Computed values

## α-Si$_{3}$N$_{4}$ in P31c, No. 159, shear strain of +6.75% between the [0001] and [11$\bar{2}$0] directions
PET-OMat-S+D3(BJ) (machine-learned potential) results
elastic strain energy: 19.33 meV/atom
shear stress component: 8.985 GPa

## SrCaSc$_{4}$O$_{8}$ in F$\bar{4}$3m, No. 216, +0.75% (110) biaxial strain
rigid-ion Morse (force field) results
elastic strain energy: 0.944 meV/atom
average in-plane normal stress (+ tensile, − compressive): 1.455 GPa

## RbCl2F in P4/mmm, +0.5% uniaxial strain along [100]
vdW-DF-C09 results
elastic strain energy: 0.053 meV/atom
σ (uniaxial, tension positive): 0.136 GPa

## inverse perovskite Ca$_{3}$SnO, -1.5% strain applied along the [111] axis
DFT-r2SCAN results
elastic strain energy: 2.055 meV/atom
σ (uniaxial, tension positive): -1.979 GPa

## ordered Ge$_{0.25}$Si$_{0.75}$ in P3m1, No. 156, -2.4% (0001) biaxial strain
PET-OMAD-S (machine-learned potential) results
elastic strain energy: 14.75 meV/atom
average in-plane normal stress (+ tensile, − compressive): -5.005 GPa

## InGa3N4 in Amm2, -1% biaxial strain in the (001) plane
PET-OMAD-S (machine-learned potential) results
elastic strain energy: 1.694 meV/atom
average in-plane normal stress (+ tensile, − compressive): -2.209 GPa

## PtAu$_{3}$ in C2/m, No. 12, -2.4% (001) biaxial strain
EAM (force field) results
elastic strain energy: 8.738 meV/atom
average in-plane normal stress (+ tensile, − compressive): -3.662 GPa

## W$_{2}$Nb in Cmcm, No. 63, -2.4% (100) biaxial strain
PET-OMAD-S (machine-learned potential) results
elastic strain energy: 22.85 meV/atom
average in-plane normal stress (+ tensile, − compressive): -9.789 GPa

## ordered ZnS$_{0.8}$Te$_{0.2}$ in P3m1, No. 156, -2% strain applied along the [1$\bar{1}$00] axis
PET-OMAD-S (machine-learned potential) results
elastic strain energy: 2.203 meV/atom
σ (uniaxial, tension positive): -1.681 GPa

## CaCdZn$_{2}$S$_{4}$ in Amm2, No. 38, +1.5% strain applied along the [100] axis
DFT-PBEsol results
elastic strain energy: 0.947 meV/atom
σ (uniaxial, tension positive): 0.873 GPa

## Ti$_{4}$Pt$_{4}$In$_{2}$BiSb in I$\bar{4}$, No. 82, ε = +4.5% along [110], all other strain components zero
DFT-PBEsol results
elastic strain energy: 25.24 meV/atom
σ (uniaxial, tension positive): 8.723 GPa

## spinel Ni$_{2}$GeO$_{4}$, (001)-plane biaxial strain: +2%, cell clamped out of plane
rigid-ion Morse (force field) results
elastic strain energy: 9.869 meV/atom
average in-plane normal stress (+ tensile, − compressive): 7.355 GPa

## V$_{2}$Al$_{3}$ in C2/m, No. 12, -1% strain applied along the [001] axis
PET-OMAD-S (machine-learned potential) results
elastic strain energy: 0.644 meV/atom
σ (uniaxial, tension positive): -1.514 GPa

## Hf$_{4}$PtPd in P4/mmm, No. 123, ε = +2.4% along [001], all other strain components zero
TM results
remark: doubtful
elastic strain energy: 5.921 meV/atom

## tetragonal PtS, -0.5% strain applied along the [100] axis
rev-vdW-DF2 results
elastic strain energy: 0.218 meV/atom
σ (uniaxial, tension positive): -0.734 GPa

## 2H-SnS$_{2}$ in P$\bar{3}$m1, No. 164, shear strain of +3.6% between the [0001] and [11$\bar{2}$0] directions
r2SCAN+rVV10 results
elastic strain energy: 0.911 meV/atom
shear stress component: 0.344 GPa

## LiBiOSe in P4/nmm, No. 129, -1.5% (001) biaxial strain
DFT-r2SCAN results
elastic strain energy: 4.043 meV/atom
average in-plane normal stress (+ tensile, − compressive): -2.485 GPa

## Pb$_{2}$ZrTiO$_{6}$ in Cm, No. 8, -4.5% (010) biaxial strain
MACE-MPA-0 (machine-learned potential) results
elastic strain energy: 40.36 meV/atom
average in-plane normal stress (+ tensile, − compressive): -10.66 GPa

## ordered Sn$_{0.5}$Ge$_{0.25}$Si$_{0.25}$ in P$\bar{4}$m2, No. 115, -1.5% (001) biaxial strain
DFT-r2SCAN results
elastic strain energy: 4.363 meV/atom
average in-plane normal stress (+ tensile, − compressive): -1.644 GPa

## CsZnTlF$_{4}$ in I4mm, No. 107, +1% strain applied along the [001] axis
optB88-vdW results
elastic strain energy: 0.238 meV/atom
σ (uniaxial, tension positive): 0.429 GPa

## SnSi$_{5}$ in P3m1, No. 156, -1.5% (0001) biaxial strain
SCAN results
elastic strain energy: 6.415 meV/atom
average in-plane normal stress (+ tensile, − compressive): -3.127 GPa

## rock-salt SrO in Fm-3m, +1.2% biaxial strain in the (110) plane
DFT-PBEsol results
elastic strain energy: 2.652 meV/atom
average in-plane normal stress (+ tensile, − compressive): 2.218 GPa

## CrB-type CaSi in Cmcm, -3% uniaxial strain along [100]
SevenNet-0 (machine-learned potential) results
elastic strain energy: 4.348 meV/atom
σ (uniaxial, tension positive): -1.884 GPa

## Ag$_{2}$P$_{2}$O$_{7}$ in C2/m, No. 12, shear strain of +1.12% between the [001] and [010] directions
r2SCAN+D4 results
elastic strain energy: 0.219 meV/atom
shear stress component: 0.490 GPa

## HfTe in I41md, +2.25% shear strain between [110] and [001]
TM results
elastic strain energy: 1.814 meV/atom
shear stress component: 1.179 GPa

## Sc$_{2}$InAlN$_{4}$ in Pm, No. 6, (010)-plane biaxial strain: +1.5%, cell clamped out of plane
DFT-PBEsol results
elastic strain energy: 5.532 meV/atom
average in-plane normal stress (+ tensile, − compressive): 4.603 GPa

## Ti$_{2}$AgAl$_{3}$ in Cmmm, No. 65, -0.75% (010) biaxial strain
EAM (force field) results
remark: doubtful: it relaxed to a cell whose proportions differ from the given one's by over 8%
elastic strain energy: 0.341 meV/atom
average in-plane normal stress (+ tensile, − compressive): -0.435 GPa

## GeBi$_{4}$Te$_{7}$ in P$\bar{3}$m1, No. 164, -1% (0001) biaxial strain
GFN1-xTB (tight binding) results
elastic strain energy: 0.860 meV/atom
average in-plane normal stress (+ tensile, − compressive): -0.514 GPa

## Cd2Sn2As2BiSb in C2, -1.2% uniaxial strain along [100]
PBE0 results
elastic strain energy: 0.838 meV/atom
σ (uniaxial, tension positive): -0.730 GPa

## In$_{2}$Ga$_{2}$AlAs$_{5}$ in I$\bar{4}$m2, No. 119, +0.8% (001) biaxial strain
DFT-r2SCAN results
elastic strain energy: 0.998 meV/atom
average in-plane normal stress (+ tensile, − compressive): 0.793 GPa

## CdZnSeTe in P3m1, No. 156, -1.5% (0001) biaxial strain
DFT-PBEsol results
elastic strain energy: 3.515 meV/atom
average in-plane normal stress (+ tensile, − compressive): -1.362 GPa

## Cd2HgZnSe4 in Cm, +1.6% biaxial strain in the (001) plane
PET-OMat-S (machine-learned potential) results
elastic strain energy: 2.679 meV/atom
average in-plane normal stress (+ tensile, − compressive): 0.933 GPa